{"compound": "Fe13Ge3", "space_group": "Pm-3m, cubic", "system": "Au_Fe (site 2 of 4), 1 in 26", "method": "DFT (PBEsol)", "substitution energy [eV]": 0.87}
{"compound": "AcOH", "space_group": "R-3m, rhombohedral", "system": "(10-10) slab, 6.0 Å film", "method": "hybrid DFT (HSE06)", "ionization potential [eV]": 4.37}
{"compound": "L1₂-ordered Pt3Ag", "system": "Zr_Pt, 1 in 24", "method": "DFT (r2SCAN)", "lattice constant a [Å]": 3.982, "mean distance from the doped site to its 12 nearest neighbours [Å]": 2.812, "change in volume per atom [%]": 1.038}
{"compound": "SrRuZnP", "space_group": "P4/nmm", "system": "(101) surface, 11.1 Å film", "method": "vdW-DF2", "work function [eV]": 3.93}
{"compound": "ordered Ba0.5Ca0.5AuAs", "space_group": "P-3m1, trigonal", "system": "Ba_i^0, 24-atom cell", "method": "DFT (LDA)", "remark": "doubtful: a label or description may not fit the structure that was computed", "computed gap between filled and empty levels [eV]": 0.044}
{"compound": "Zr2Ti3CrN6", "space_group": "Amm2, orthorhombic", "system": "v_N^0 (site 3 of 6), 24-atom cell, from the pure elements", "method": "MACE-MPA-0 (machine-learned potential)", "formation energy [eV]": 2.80}
{"compound": "ordered CdPtSi0.5Ge0.5", "space_group": "Pmc2_1, orthorhombic", "method": "r²SCAN+rVV10", "density of states within about 0.4 eV of the Fermi level [states/eV per atom]": 0.305}
{"compound": "CN", "space_group": "Pnnm, orthorhombic", "system": "(010) slab, 10.6 Å film", "method": "hybrid DFT (HSE06)", "computed band gap [eV]": 0.00}
{"compound": "MgAu2AgAl2", "space_group": "P-3m1", "system": "(10-10) surface, 11.6 Å film", "method": "N12", "work function [eV]": 4.43}
{"compound": "Ag2CO3", "space_group": "P21/m", "system": "Ni substituting for Ag, 1 in 12", "method": "DFT (PBEsol)", "lattice constant a [Å]": 3.144, "lattice constant b [Å]": 9.537, "lattice constant c [Å]": 4.944, "mean distance from the doped site to its 3 nearest neighbours [Å]": 2.015, "change in volume per atom [%]": -0.906}
{"compound": "Sr2Pt2Al3", "space_group": "C2/m", "system": "(100) surface, 4.9 Å film", "method": "DFT (PBEsol)", "computed band gap [eV]": 0.00}
{"compound": "ScSb3Se4Te2", "space_group": "P1, triclinic", "system": "v_Sb^0 (site 3 of 3), 30-atom cell, from the pure elements", "method": "HSE06+D3(BJ)", "remark": "doubtful: it includes the strain energy of another functional's geometry", "formation energy [eV]": 2.63}
{"compound": "W3CrB4", "space_group": "Imm2, orthorhombic", "system": "(100) slab, 7.7 Å film", "method": "DFT (r2SCAN)", "surface energy [J/m2]": 3.85}
{"compound": "potassium niobate", "space_group": "Amm2, orthorhombic", "system": "Cs_K, 16.7% Cs", "method": "hybrid DFT (HSE06)", "lattice constant a [Å]": 3.946, "lattice constant b [Å]": 5.797, "lattice constant c [Å]": 5.848, "mean distance from the doped site to its 12 nearest neighbours [Å]": 2.919, "change in volume per atom [%]": 3.033}
{"compound": "SrSc4Ni5", "space_group": "P4/mmm, tetragonal", "method": "DFT (r2SCAN)", "density of states within about 0.2 eV of the Fermi level [states/eV per atom]": 0.614}
{"compound": "La2Mo2C3", "space_group": "C2/m", "system": "(010) surface, 8.6 Å film", "method": "DFT (PBEsol)", "density of states within about 0.2 eV of the Fermi level [states/eV per atom]": 0.521}